DFT results

rev-vdW-DF2 gives CHOH adsorbed on Mo(110) with a precoverage of 1.7 C6H6 nm⁻² (cell cross-section 1.75 nm^2) (remark: this method missed its lab check on clean surfaces; an adsorbed state may be short-lived; the clean surface's cell may differ in width) a change in adsorption energy relative to the clean surface (positive = weaker binding) of 0.12 eV.

r2SCAN+rVV10//rev-vdW-DF2 predicts that Sc(acac)3 adsorbed on Al/Sc-terminated Al3Sc(111) precovered with 10.3 Sc per nm² (2.03 nm² cell, acac: acetylacetonate) (remark: the same calculation in rev-vdW-DF2 missed its lab check on clean surfaces; the surface itself rearranges; may include the slab's own magnetism; it may split as it lands; it binds differently on the clean surface) has a change in adsorption energy relative to the clean surface (positive = weaker binding) of -9.07 eV.

RPBE//rev-vdW-DF2 predicts that Al(C2H5)3 adsorbed on Al-terminated θ-CuAl2(001) precovered with 1.1 iPr-amd per nm² (1.83 nm² cell, iPr-amd: N,N'-diisopropylacetamidinate) (remark: the same calculation in rev-vdW-DF2 missed its lab check on clean surfaces; the surface itself rearranges; the layer rearranges into a higher form than its reference, and a lower one may exist; the clean surface's cell may differ in width) has a change in adsorption energy relative to the clean surface (positive = weaker binding) of 0.74 eV.

optB88-vdW//rev-vdW-DF2 predicts that HCOO adsorbed on the MeCp-precovered Rh(111) surface (1.9 MeCp/nm²) (cell cross-section 1.57 nm^2) (remark: the same calculation in rev-vdW-DF2 missed its lab check on clean surfaces; the clean surface's cell may differ in width) has a change in adsorption energy relative to the clean surface (positive = weaker binding) of -0.15 eV.

RPBE//rev-vdW-DF2 predicts that CH3 adsorbed on the MeCp-precovered Ir(211) surface (1.6 MeCp/nm²) (cell cross-section 1.82 nm^2) (remark: the same calculation in rev-vdW-DF2 missed its lab check on clean surfaces; the clean surface's cell may differ in width) has a change in adsorption energy relative to the clean surface (positive = weaker binding) of 0.15 eV.

optB88-vdW//rev-vdW-DF2 predicts that the Si3H8 adsorbate on a C54-type TiSi2(111) slab with Si termination and 4.4 preadsorbed CH3CH(CH3)O per nm² (cell cross-section 1.36 nm^2) (remark: the same calculation in rev-vdW-DF2 missed its lab check on clean surfaces; the surface itself rearranges; the layer rearranges into a lower form than its reference; an adsorbed state may be short-lived; it may split as it lands; the search may have missed a lower arrangement of the layer; it binds differently on the clean surface) has a change in adsorption energy relative to the clean surface (positive = weaker binding) of 0.21 eV.

RPBE//rev-vdW-DF2 gives MoI4 adsorbed on Si-terminated Mo3Si(110) precovered with 7.4 CH3 per nm² (1.35 nm² cell) (remark: the same calculation in rev-vdW-DF2 missed its lab check on clean surfaces; it may split as it lands; the layer has a lower arrangement that the search missed; it binds differently on the clean surface) a change in adsorption energy relative to the clean surface (positive = weaker binding) of 2.28 eV.

optB88-vdW//rev-vdW-DF2 predicts that Al(CH3)2 adsorbed on Al-terminated γ-TiAl(110) precovered with 7.3 I per nm² (1.37 nm² cell) (remark: the same calculation in rev-vdW-DF2 missed its lab check on clean surfaces; the surface itself rearranges; the layer rearranges into a lower form than its reference; an adsorbed state may be short-lived; the layer has a lower arrangement that the search missed; the search may have missed a lower arrangement of the layer; may include a further rebuilding of the surface; it binds differently on the clean surface) has a change in adsorption energy relative to the clean surface (positive = weaker binding) of 0.23 eV.

r2SCAN+rVV10//rev-vdW-DF2 gives atomic Cl adsorbed on Co/Si-terminated CoSi(100) precovered with 1.9 (EtCp) per nm² (cell cross-section 1.56 nm^2) (remark: the same calculation in rev-vdW-DF2 missed its lab check on clean surfaces; the slab's lower magnetic state isn't used; the clean surface's cell may differ in width) a change in adsorption energy relative to the clean surface (positive = weaker binding) of -0.07 eV.

rev-vdW-DF2 gives CH3CH(CH3)OH* on p-cymene-precovered Ru(0001) (0.6 cymene/nm²) (1.59 nm² cell, cymene: p-cymene) (remark: this method missed its lab check on clean surfaces; the clean surface's cell may differ in width) a change in adsorption energy relative to the clean surface (positive = weaker binding) of 0.06 eV.

RPBE//rev-vdW-DF2 predicts that SiH4* on (CH3)3CN-precovered Si-terminated t-MoSi2(112) (2.4 (CH3)3CN per nm²) (cell cross-section 1.65 nm^2) (remark: the same calculation in rev-vdW-DF2 missed its lab check on clean surfaces; the clean surface's cell may differ in width) has a change in adsorption energy relative to the clean surface (positive = weaker binding) of 0.07 eV.

r2SCAN+rVV10//rev-vdW-DF2 predicts that Ni(EtCp)2 adsorbed on Al/Ni-terminated NiAl(110) precovered with 21.9 Ni per nm² (cell cross-section 1.64 nm^2) (remark: the same calculation in rev-vdW-DF2 missed its lab check on clean surfaces; may include the slab's own magnetism; the program warned about an electronic state; it binds differently on the clean surface) has a change in adsorption energy relative to the clean surface (positive = weaker binding) of -1.15 eV.

optB88-vdW//rev-vdW-DF2 predicts that AlH(CH3)* on Al3Ti(110) (Al-terminated) with 10.0 Cl per nm² pre-adsorbed (cell cross-section 1.4 nm^2) (remark: the same calculation in rev-vdW-DF2 missed its lab check on clean surfaces; the surface itself rearranges; the layer rearranges into a lower form than its reference; an adsorbed state may be short-lived; may include a further rebuilding of the surface; it binds differently on the clean surface) has a change in adsorption energy relative to the clean surface (positive = weaker binding) of 0.20 eV.

optB88-vdW//rev-vdW-DF2 predicts that SiH3SiHSiH3* on Si-terminated RhSi(011) (MnP prototype, b < a < c) at a preadsorbed Cl coverage of 8.8 nm⁻² (cell cross-section 1.58 nm^2) (remark: the same calculation in rev-vdW-DF2 missed its lab check on clean surfaces; an adsorbed state may be short-lived; an adsorbate has partly split) has a change in adsorption energy relative to the clean surface (positive = weaker binding) of 0.33 eV.